First-principles data

amorphous SiO₂ terminated with 2.1 OSiMe3 and 2.1 OH per nm², C atom (in C11H20O2; bonded to 4 C; one of 2 alike) of reacted 2,2,6,6-tetramethyl-3,5-heptanedione (enol) (turned into C12H23O2 (with CH3 from the slab, on Si)), coverage 0.69 per nm² by PBEsol ΔSCF on r2SCAN+rVV10 geometries (remark: not checked against measurements; one small patch, and a learned potential made the glass; the surface is metastable, as it has a lower form; other products may be lower) → core-level C 1s binding-energy shift (relative to C bonded to 4 C in gaseous Hthd, a mean over 2 such atoms) -1.34 eV